{"formula": "2H-barium nickelate", "sg": "P6_3/mmc, hexagonal", "case": "Fe dopant on a Ni site (FeNi), 1 in every 6 substituted", "xc": "r2SCAN meta-GGA", "remark": "doubtful: the run may have ended in a false, metastable or unconverged electronic or spin state", "substitution energy [eV]": -1.12}
{"formula": "tetragonal intermetallic Pd9Au2Zn", "sg": "P4/mmm, tetragonal", "case": "Li dopant on a Pd site (LiPd) (site 1 of 4), 1 in every 18 substituted", "xc": "PET-OMat-S (machine-learned potential)", "substitution energy [eV]": -0.97}